Calculations on an isolated neutral Rb–I atom pair (lowest electronic state found, classical scattering by the repulsive part of the potential, by centre-of-mass energy) with scalar-relativistic LDA (remark: not checked against measurements) yield a momentum-transfer cross section (at 100 eV) of 5.78 Å², a momentum-transfer cross section (at 300 eV) of 3.48 Å², a momentum-transfer cross section (at 1000 eV) of 1.86 Å² and a momentum-transfer cross section (at 3000 eV) of 0.979 Å².

Calculations on the reaction C2H5* + H2O → C2H6 + OH* at a full inhibitor layer of iodoethane (bound by EtI → C2H5* + I*; 2.7 per nm²) on bare Cu(111) slab (1.48 nm² cell, gas at 10 Pa) with transition-state theory on rev-vdW-DF2//r2SCAN+rVV10 (remark: r2SCAN+rVV10 missed its lab check on layers' densities and losses) yield a Arrhenius activation energy of the reaction from the adsorbed state (250 °C) of 0.39 eV, a log10 of the rate constant of the reaction from the adsorbed state in s⁻¹ (250 °C) of 8.7, a log10 of the reverse rate constant in s⁻¹ (250 °C) of -2.7, a Arrhenius activation energy of desorption of the gaseous product (250 °C) of 0.21 eV, a log10 of the rate constant of desorption of the gaseous product in s⁻¹ (250 °C) of 12.0 and a log10 of the reaction probability per collision (250 °C) of -8.0.

With HSE06-D3//r2SCAN+rVV10, we obtain for adsorbed C$_{2}$H$_{6}$ on β-Si$_{3}$N$_{4}$(0001) with surface densities of 6.0 nm⁻² NH$_{2}$ and 6.0 nm⁻² NH (coverage 0.67 per nm², intact) (remark: not checked against measurements) an adsorption energy (negative if bound) of -0.24 eV.

Calculations on titanium nitride (Fm$\bar{3}$m, no. 225) (under a constant hydrostatic tension of 2 GPa, in tension along [111], other stresses relaxed, stress and strain counted from the hydrostatic state) with r²SCAN (remark: past the first instability in r2SCAN) yield a true tensile stress (at 45% tensile strain) of 108.7 GPa and a true tensile stress (at 47.5% tensile strain) of 107.0 GPa.

With DD-r2SCAN, we obtain for a pair made of the vacancy and substitutional selenium (VSi–SeSi) in silicon-I (net spin 2 μB at charge 0 and 1 μB at charge -1) (remark: the spin is unsure; such values missed their lab check) an emission width at 0 K (hole capture at charge -1) of 0.14 eV.

With RPBE//rev-vdW-DF2, we obtain for the reaction RhCl(PF3)2* → RhCl(PF3)* + PF3* on Si-terminated MnP-type RhSi(011) (axes b < a < c) (remark: this method puts whole depositions too far uphill) a reaction energy (each species adsorbed separately) of 0.45 eV.

Calculations on the reactant complex of the gas-phase insertion Pt(CH3)2(cod) + SiF2 → Pt(SiF2CH3)(CH3)(cod) (singlet; cod: 1,5-cyclooctadiene) with ωB97M-V//ωB97X-D3(BJ) (remark: not checked against measurements) yield an enthalpy at 298 K relative to the separated reactants of -45.9 kJ/mol.

Calculations on the reaction Mo(N(CH3)2)4* → Mo(N(CH3)2)3* + N(CH3)2* on Si-terminated tetragonal MoSi2(112) precovered with 15.7 Si per nm² (1.65 nm² cell) with RPBE//rev-vdW-DF2 (remark: the surface itself rearranges; an adsorbed state may be short-lived; the layer rearranges into a lower form than its reference; the barrier may be too high, as the path starts above the reactants' lowest state; the search may have missed a lower arrangement of the layer; the layer is metastable) yield a reverse activation barrier from the separately adsorbed products of 2.45 eV.